DFT results

With PBE, we obtain for SnPd2Ag (No. 216) (keeping the AgCu2Sn lattice) a density of states N(E) averaged over approximately EF ± 0.2 eV of 0.385 states/eV per atom and a mean Fermi velocity ⟨vF⟩ of 9.438 10⁵ m/s.